Calculated properties

* Ca$_{3}$ScCoO$_{6}$ (R$\bar{3}$c), tin incorporated on the cobalt sublattice (Sn$_\text{Co}$), 1/4 substitution: r2SCAN (remark: doubtful) calculated widest band gap in the vicinity of the Fermi level 1.433 eV